Compound, Space group, Functional, ΔEf [eV per atom]
C₂SiTi, "P-4m2, no. 115", PET-OMat-S (machine-learned potential), 0.0
AlInN₃Y, "P2₁, no. 4", PBE, -1.1
ordered RuSn₀.₅Si₀.₅, "P-6m2, no. 187", PET-OMat-S (machine-learned potential), 0.0
O₉Pb₂SnZr₃, "P-3m1, no. 164", r²SCAN, -2.6